Calculated properties

We ran DFT-HSE06 on the (10-11) surface of SrOs2O6 (P-31m) (13.6 Å film) and found that its calculated bandgap energy is 0.00 eV.